Calculated properties

Formula & Symmetry & System & Method & Remark & Formation enthalpy [eV] \\
\hline
ZrTi2N3 & P-3m1 & neutral N vacancy (next to 6 Ti), 24-atom cell, chemical potentials of the pure elements & PET-OMat-S (machine-learned potential) & - & 2.7 \\
SnSTe & P3m1 & neutral H interstitial, 24-atom cell, from the pure elements & RPBE+D3 & doubtful: it includes the strain energy of another functional's geometry & 0.7 \\
BN & P-6m2 & neutral N vacancy (site 2 of 2), N-rich environment, 36 atoms per supercell & rev-vdW-DF2 & - & 8.1 \\
SrZrPd2Sb2 & R3m & neutral Sb self-interstitial, 24-atom cell, chemical potentials of the pure elements & GGA-PBEsol & - & 2.5 \\
rock salt BaS & - & neutral O in an interstitial position, S-rich environment, 32 atoms per supercell & GGA-PBEsol & - & -1.1 \\
RuCoAl2 & Fm-3m & neutral Al vacancy, 32-atom cell, chemical potentials of the pure elements & GGA-PBEsol & - & 4.4 \\
NiAs-type SnCu & - & neutral Cu vacancy, Cu-rich environment, 32 atoms per supercell & PET-OMat-S (machine-learned potential) & - & 0.5 \\
BaTi2As2O & P4/mmm & neutral As-on-Ti antisite, 24-atom cell, from the pure elements & GGA-PBEsol & - & 4.2 \\